Computed values

Q: What does LAK on r2SCAN geometries give for an O atom (bonded to 2 In, 1 Ga and 1 Zn at 1.92 to 2.44 Å) in InGaZnO4 in a low-density amorphous state at 4.75 g/cm³ (defect-free, quenched sample 5) (remark: such values missed their lab check; a learned potential made the glass)?
A: The quadrupole coupling C_Q of ¹⁷O is -2.27 MHz.